Computed values

Compound & Symmetry & Case & Theory & Remark & Result \\
\hline
a-SiO$_2$ with a surface Si-CH$_3$ concentration of 4.1 × 10¹⁴ cm⁻² & - & etch step (*O)2Si(CH3)2 + HF(g) + HF(g) → (*O)SiF(CH3)2 + *OH + HF(g) (HF breaking the Si-O back bond, with a second HF as the proton's relay), at the Si that starts bonded to O at 1.64, O at 1.65, C at 1.84 and C at 1.85 Å, whose 1.65 Å bond breaks, 1.45 nm² cell & rev-vdW-DF2//r2SCAN+rVV10 & r2SCAN+rVV10 missed its lab check on barriers; may include the release of crowding strain; one patch of a glass that a learned potential made; one site of one small amorphous model & activation barrier (from the adsorbed state) 0.98 eV; transition-state energy (relative to the separated reactants) 0.11 eV; reverse barrier (from the adsorbed products) 0.94 eV; overall barrier (largest rise from any state to a later one, desorption included) 0.98 eV \\
the gas-phase dissociation Si2H4⁻ → Si2H3⁻ + H & - & parent molecule: disilene & ωB97M-V//ωB97X-D3(BJ) & not checked against measurements & dissociation energy at 0 K 2.39 eV \\
a-In–Ga–Zn–O with cation ratio In:Ga:Zn = 3:1:2 & - & Zn atom (neighbours O at 1.95, 1.96, 2.00 and 2.08 Å; nearest metal Zn at 2.97 Å; 2.32 Å from the defect) at interstitial H (charge +1; as a hydroxyl; nearest metals Zn at 2.3 Å, Zn at 2.3 Å, In at 2.6 Å, In at 2.9 Å and In at 3.0 Å) & r2SCAN ΔSCF & not checked against measurements; a learned potential made the glass; without the cell's charged background, about 0.2 eV higher per unit of positive charge & core-level Zn 2p binding-energy shift (relative to its element's mean in the defect-free film) 0.41 eV \\
gas-phase reaction CHCl3 → CCl3 + H & - & - & ωB97M(2)//PBE0-D3(BJ) & - & bond dissociation enthalpy at 298 K 391.5 kJ/mol \\
non-crystalline InGaZnO$_4$ & - & O atom (bonded to 2 In and 1 Zn; 2.95 Å from the defect) at an O vacancy holding one H (charge -1; as H on metal; the missing O was bonded to 1 In, 2 Ga and 1 Zn; nearest metals Zn at 1.8 Å, Ga at 2.2 Å, Ga at 2.4 Å, In at 2.5 Å and Ga at 2.9 Å) & LAK on r2SCAN geometries & such values missed their lab check; a learned potential made the glass; it may ionize in a larger cell; metals trap two of the electrons, and in HSE06 such forms are almost never as stable as charge +1; includes a lasting rearrangement of the glass & quadrupole coupling C_Q of ¹⁷O 4.93 MHz \\
rutile tin dioxide & P4$_2$/mnm, tetragonal & Pt at an interstitial site & HSE06 + a hydrogenic model with r2SCAN's band mass & a lower state may be missing; spin-orbit coupling matters here, and is left out; less sure for a partly filled d or f shell; the host's gap may be too narrow; this method missed its lab check & transition level above valence band (+2/+1) 2.76 eV; transition level below conduction band (+2/+1) 0.10 eV; transition level above valence band (+1/0) 2.84 eV; transition level below conduction band (+1/0) 0.03 eV \\
reaction PtF$_2$(g) + e⁻ → PtF⁻(g) + F(g) & - & - & r2SCAN-D4//ωB97X-D3(BJ) & not checked against measurements & thermochemical threshold energy at 0 K 2.57 eV \\
hydroxylated α-Al$_2$O$_3$(0001) with 15.3 × 10¹⁴ bridging OH cm⁻², after replacing 10.2 × 10¹⁴ OH cm⁻² by Cl & - & reaction OH(surface) + HCl(g) → Cl(surface) + H2O(g), 1.37 nm² cell & HSE06//r2SCAN+rVV10 & not checked against measurements; a rebuilt layer, which a real surface needn't reach & mean reaction energy (from zero up to this coverage) 0.30 eV; mean reaction energy (from 5.1 per nm² up to this coverage) 0.35 eV \\
gas-phase dissociative ionization e⁻ + Ru(EtCp)Et → RuEt + EtCp⁺ + 2 e⁻ & - & - & r2SCAN-D4//ωB97X-D3(BJ) & not checked against measurements; a species has a lower, rearranged form; a ground state's spin is unsure & thermochemical threshold energy at 0 K 11.87 eV \\
gas-phase EI fragmentation RuHF3 + e⁻ → [RuF3]⁺ + H + 2e⁻ & - & - & PBE0-D3(BJ)//ωB97X-D3(BJ) & not checked against measurements; a ground state's spin is unsure & thermochemical threshold energy at 0 K 12.74 eV \\
freestanding (100)-oriented tetragonal ZrO$_2$ (P42/nmc) thin film with a thickness of 8 cation layers & - & indexed on a 3.6 × 3.6 × 5.2 Å cell, with 1 H2O taken up on each face per 37 Å² cell & r2SCAN+rVV10 & the same calculation in HSE06 missed its lab check; it may have no barrier to the lower form; sensitive to the arrangement of H; only metastable; the k-mesh can miss a band edge & ionisation energy (from the bulk band edge, mean of both faces) 6.75 eV \\
pristine Ru(0001) & - & reaction Ru(tmm)(CO)3 → Ru(tmm)(CO)2* + CO* (Ru(tmm)(CO)3 = tricarbonyl(trimethylenemethane)ruthenium) at a full inhibitor layer of (dimethylamino)trimethylsilane (bound by SiMe3(NMe2) → SiC5H14N* + ½ H2; 1.9 per nm²), less one molecule per cell,, 1.57 nm² cell & optB88-vdW//r2SCAN+rVV10 & not checked against measurements & reaction energy (from the separated reactants to the adsorbed products) -2.99 eV \\
the gas-phase dissociative ionization e⁻ + As(NMe2) → As + NMe2⁺ + 2 e⁻ & - & - & ωB97M-V//ωB97X-D3(BJ) & not checked against measurements; a ground state's spin is unsure; the ion is taken intact, though it has a lower isomer & thermochemical threshold energy at 0 K 11.02 eV \\
CuAu-ordered GaAlAs$_2$ & - & Al-site B, an ordered alloy, with the pure elements as reservoirs & rev-vdW-DF2 with HSE06 band edges & not checked against measurements & formation energy with Fermi level in mid gap 1.70 eV; most stable charge with Fermi level in mid gap 0.00 e \\
amorphous HfO2 with 6.7 OH per nm² & - & reaction O-[C4H12NSi]* + HfCp(OMe)3 → O-Hf(C5H5)(OMe)2* + [C4H12NSi]OMe (HfCp(OMe)3 = (cyclopentadienyl)trimethoxohafnium) at a full inhibitor layer of bis(dimethylamino)dimethylsilane (bound by SiMe2(NMe2)2 + H* → SiC4H12N* + C2H7N; 1.7 per nm²), 1.19 nm² cell & r2SCAN+rVV10 & not checked against measurements; one patch of a glass that a learned potential made & reaction energy (from the separated reactants to the adsorbed products) -0.07 eV; reaction energy (from the separated reactants to the separated products) 0.13 eV \\
gas-phase dissociative ionization e⁻ + SnF4(PMe3) → SnF4⁺ + PMe3 + 2 e⁻ & - & - & ωB97M-V//ωB97X-D3(BJ) & not checked against measurements & thermochemical threshold energy at 0 K 15.41 eV \\
additional lanthanum atom in the amorphous ZrO$_2$ matrix & - & charge +3, mean over cells' lowest sites & r2SCAN & this method missed its lab check; a learned potential made the glass & distance from La to its nearest atom 2.35 Å \\
reaction SiCH3* → CH3* + Si* on Si-terminated ZrSi2(021) (axes c < a < b) & - & - & rev-vdW-DF2 & not checked against measurements & reaction energy (each species adsorbed separately) -0.20 eV \\
180° domain wall on the (31$\bar{4}$0) plane in wurtzite MgTe & - & an IDB* with a kink every 3½ cells, whose step moves those kinks, at +3% biaxial strain across the polar axis & r2SCAN+rVV10 & - & mean bond length of Mg (inside a domain) 2.824 Å; mean bond length of Mg (at the wall) 2.825 Å; mean bond length of Mg (at the moving wall's transition state) 2.822 Å \\
the reaction Mo(CH3NCH2)(N(CH3)2)* → Mo(N(CH3)2)* + CH3NCH2* on Si-terminated hexagonal MoSi2(10-11) & - & - & optB88-vdW//rev-vdW-DF2 & this method puts whole depositions too far uphill & reaction energy (each species adsorbed separately) -0.38 eV \\
a-In–Ga–Zn–O with cation ratio In:Ga:Zn = 2:1:2 & - & nearest metal to an H on metal at an O vacancy holding one H (charge +1) & HSE06 ΔSCF on r2SCAN geometries & not checked against measurements; a learned potential made the glass; without the cell's charged background, about 0.2 eV higher per unit of positive charge & core-level Ga 2p binding-energy shift (relative to its element's mean in the defect-free film, mean over 6 sites where that is Ga) 0.29 eV; core-level Ga 2p binding-energy shift (relative to its element's mean in the defect-free film, lowest of 6 sites where that is Ga) 0.13 eV; core-level Ga 2p binding-energy shift (relative to its element's mean in the defect-free film, highest of 6 sites where that is Ga) 0.47 eV \\
an isolated pair of neutral Pd and Sn atoms & - & lowest electronic state found & scalar-relativistic r2SCAN & - & energy of the next electron configuration found above the lowest (0.4 Å apart) 0.21 eV; energy of the next electron configuration found above the lowest (0.45 Å apart) 0.03 eV; energy of the next electron configuration found above the lowest (0.5 Å apart) 0.10 eV; energy of the next electron configuration found above the lowest (0.6 Å apart) 0.57 eV; energy of the next electron configuration found above the lowest (0.7 Å apart) 0.91 eV; energy of the next electron configuration found above the lowest (0.9 Å apart) 0.49 eV \\
c-indium(III) oxide & - & In-site Be, charge -1, on the In site with 6 O at 2.13 to 2.23 Å & r2SCAN & - & Bader charge of O (mean over 2 atoms 1.6 Å from the defect's centre) -1.44 e; Bader charge of O (one atom 1.7 Å from the defect's centre) -1.43 e; Bader charge of O (mean over 2 atoms 2.9 Å from the defect's centre) -1.27 e; Bader charge of O (one atom 3.1 Å from the defect's centre) -1.26 e; Bader charge of In (mean over 2 atoms 3.2 Å from the defect's centre) 1.92 e; Bader charge of In (mean over 2 atoms 3.3 Å from the defect's centre) 1.92 e \\
ScCl(SH)⁺ formation from gaseous ScCl$_2$(SH)⁺ by neutral loss of Cl & - & - & ωB97M-V//ωB97X-D3(BJ) & not checked against measurements & dissociation energy at 0 K 2.45 eV \\
reaction Co(CO)3(NO)(g) + 3 H2O(g) → Co(s) + 3 CO2(g) + 3 H2(g) + NO(g) & - & - & rev-vdW-DF2 & this method missed its lab check, putting depositions too far uphill & electronic reaction energy 1.56 eV; reaction free energy with each gas at 1 bar (200 °C) -0.41 eV; reaction free energy with each gas at 1 bar (300 °C) -0.71 eV; reaction free energy with each gas at 1 bar (400 °C) -1.01 eV \\
TiN(100) (clean surface) & - & surface Ti atom (bonded to 5 N, and to S of the adsorbate; 0.1 Å below the adsorbate-free surface's top heavy atom) beside intact adsorbed PhSH, coverage 0.86 per nm² & r2SCAN ΔSCF on r2SCAN+rVV10 geometries & its lab check passed, but had no case like this; its calibration, in a metal, may not carry over & core-level Ti 2p3/2 binding energy (from the Fermi level, calibrated to one measured line) 454.79 eV \\
electron-impact dissociative attachment of GaH$_3$(AsH$_3$) gas forming GaH$_2$(AsH$_3$) and H⁻ & - & - & B2GP-PLYP-D3(BJ)//ωB97X-D3(BJ) & not checked against measurements & thermochemical threshold energy at 0 K 2.87 eV \\
an isolated pair of neutral Sb and Pb atoms & - & lowest electronic state found, relative to the separate atoms & scalar-relativistic r2SCAN & not checked against measurements; lacks spin-orbit coupling, which matters here & interaction energy (2 Å apart) 2.979 eV; interaction energy (2.2 Å apart) -0.362 eV; interaction energy (2.4 Å apart) -1.633 eV \\
pristine Mo(110) surface & - & removal of one surface atom as Mo(g), 0.84 nm² cell & rev-vdW-DF2//r2SCAN+rVV10 & not checked against measurements; an upper bound & removal energy (at the easiest site found, with any ligands taken from the surface) 8.24 eV \\
regular Si-N bond near the interface of nitrided SiO2 on 4H-SiC(11-20) & - & 0.8 Å into the 4H-SiC from interface 1, total charge 0, reaction: among the atoms of Si-N + H2O, a step that breaks Si-O and O-H and forms Si-O, Si-O and N-H & HISS & one path at one site in one model; a more direct path may be much lower; not checked against measurements & energy of the transition state relative to the neutral site alone and H2O in the gas 2.09 eV \\
F atom adsorbed on the clean W(110) surface & - & coverage 0.88 per nm² & r2SCAN+rVV10 & - & net Bader charge on the adsorbate -0.73 e; work function change on adsorption 0.03 eV; magnitude of the adsorbate's Hirshfeld spin moment 0.00 μB \\
layered hexagonal Al$_{0.75}$Sc$_{0.25}$N doped with 8.33 cat% La, held flat & - & stress-free, one quasi-random Al32Sc12La4N48 cell & r2SCAN & not checked against measurements & lattice constant a 3.497 Å; lattice constant c 4.378 Å \\